Calculated properties

The (010) surface plane of monoclinic SrZnSn2 (P21/m) (9.0-Å-thick slab) was studied in HSE06, where its calculated band gap equals 0.00 eV.

Within HISS, FrInO2 (I-42d) is found to have a calculated band gap of 3.91 eV.

Within PBEsol, Ni-site Mg in gamma′-Ni3Al (Pm-3m) (1/24 substitution) is found to have a substitution energy of 0.63 eV.

PtPd6Ag2 (C2/m) was studied in PET-MAD-S 1.6 (machine-learned potential), where its lowest Γ-point phonon frequency excluding acoustic modes (imaginary reported as negative) equals 71.12 1/cm.

Zn-site B in rhombohedral ZnAlPS (R3m) (1/16 substitution) was studied in HSE06, where its calculated largest energy gap near the Fermi level equals 2.771 eV and its calculated E_LUMO − E_HOMO equals 0.000 eV.

Within PET-OMat-S (machine-learned potential), Ag-site Na in chalcopyrite AgAlS2 (I-42d) (1/10 substitution) is found to have a substitution energy of -1.73 eV.

The (010) surface plane of orthorhombic WMoGeSi3 (Cmcm) (4.0-Å-thick slab) was studied in r2SCAN, where its specific surface energy equals 2.14 J/m².

A (101) film of TaRu5Si4 (about 9 Å thick (on the ordered crystal's own axes)) was studied in PBEsol, where its unit cell dimension a equals 2.903 Å, its cell parameter along the b axis equals 15.60 Å, its mean nearest-neighbor separation equals 2.438 Å and its thickness t measured between outermost atomic centres equals 7.621 Å.

A (11-20)-cut slab of V3PO7 (around 8 Å in thickness, indices relative to the ordered structure's axes, outermost V exchanged for Mn) was studied in r2SCAN, where its E_vac − E_CBM equals 4.27 eV.

Within r2SCAN, the (11-20) surface plane of rhombohedral BaSrF2 (R-3m) (8.8-Å-thick slab) is found to have a work function φ of 2.22 eV.

Zr2B (C2/m) was studied in HSE06, where its DOS near E_F (about ±0.4 eV) equals 0.497 states/eV per atom, its polycrystalline shear modulus in the Voigt-Reuss-Hill approximation equals 85.19 GPa, its polycrystalline Young's modulus (Hill) equals 210.6 GPa, its Poisson's ratio (Voigt–Reuss–Hill average) equals 0.236, its aggregate compressional wave velocity V_P equals 6.236 km s⁻¹ and its isotropic aggregate V_S equals 3.666 km s⁻¹.

Within HLE17, Ga substituting for Al (site 2 of 2) in BaAl4O7 (Pmn21) (12.5% Ga) is found to have a lowest photon energy hν with α ≥ 10 μm⁻¹ of 6.571 eV, an optical reflectivity at a wavelength of 589 nm of 5.558 %, a refractive index at 589 nm of 1.617, an optical extinction coefficient at a wavelength of 589 nm of 0.000, a refractive index at 193 nm of 1.906 and an optical extinction coefficient at a wavelength of 193 nm of 0.127.

Within PBEsol, Co2Cu2Ag3Al (P4mm) is found to have a magnetic moment of 0.21 μ_B/atom.

Within MACE-MPA-0 (machine-learned potential), tetragonal Zr8Sn (I4/mmm) is found to have a lowest Γ-point phonon frequency excluding acoustic modes (imaginary reported as negative) of 52.86 1/cm.

Within mBJ, orthorhombic PdGeSe (Pca21) is found to have a calculated band gap of 0.00 eV.

Within HSE06, a neutral Al vacancy (next to 10 Mg) in BaMg9Al3 (P-1) (26-atom cell, from the pure elements) (remark: doubtful: it includes the strain energy of another functional's geometry) is found to have a formation energy of 0.75 eV.